Simulation summary

When a 2D sheet of Cr2Cl3Br3 is calculated with MS2 (remark: doubtful), the electron affinity is 4.2 eV. We ran SevenNet-0 (machine-learned potential) on Hg2MnReO6 [Fm-3m] (remark: not the ground state; doubtful: the cell and its end members may not have kept one structure) and found that its energy of mixing from HgReO3 and HgMnO3 in the Pm-3m structure is -192.6 meV/atom. We ran LDA (VWN) on a Te dopant on an I site (Te(I)) (4-fold site) in Na4BaS2I2 [P4/mmm] (Te doping level: 25%) and found that its net spin moment of the cell is 0.926 μB and its largest spin moment on one atom is 0.291 μB. When a (100) slab of diiron arsenide [P4/nmm] (d_slab = 8.9 Å) is calculated with WC, the density of states within about 0.2 eV of the Fermi level is 0.944 states/eV per atom, the spin polarisation near the Fermi level is -22.66 % and the largest spin moment on one atom is 2.462 μB.